Ni3SnN (Pm-3m), under biaxial strain of +3% in the (111) plane
functional: PBEsol
lowest zone-centre optic mode frequency (negative when imaginary): -78.50 cm^-1

MgZn4SSe4 (I-4m2), uniaxially strained by +2% along [001], zero transverse strain
functional: r²SCAN
lowest zone-centre optic mode frequency (negative when imaginary): 50.07 cm^-1

CsBiS2 (R3m)
functional: optB88-vdW
lowest zone-centre optic mode frequency (negative when imaginary): 46.02 cm^-1

Ga2Te2BrI (Cm)
functional: PET-OMat-S+D3(BJ) (machine-learned potential)
lowest zone-centre optic mode frequency (negative when imaginary): 28.33 cm^-1

TaMo3Se7Te (P3m1), at 4.5 GPa
functional: r2SCAN+D3(BJ)
lowest zone-centre optic mode frequency (negative when imaginary): 23.23 cm^-1

PtNi4 (I4/m)
functional: PBEsol
lowest zone-centre optic mode frequency (negative when imaginary): 161.4 cm^-1

Ti2Os (P-3m1)
functional: HSE06
lowest zone-centre optic mode frequency (negative when imaginary): 141.5 cm^-1

BaRuNiO6 (P312)
functional: PBEsol
lowest zone-centre optic mode frequency (negative when imaginary): 88.09 cm^-1

Ba3Pd3Zn3AlSi2 (Cm)
functional: PBEsol
lowest zone-centre optic mode frequency (negative when imaginary): 49.02 cm^-1

MoPt (Pmma), +1% uniaxial strain along [001], other dimensions held
functional: PBEsol
lowest zone-centre optic mode frequency (negative when imaginary): 94.52 cm^-1

Rb5BrI4 (I4/mmm)
functional: PET-MAD-S 1.6 (machine-learned potential)
lowest zone-centre optic mode frequency (negative when imaginary): 17.65 cm^-1

ordered Cd0.75Zn0.25O (P-43m)
functional: LDA
lowest zone-centre optic mode frequency (negative when imaginary): 73.23 cm^-1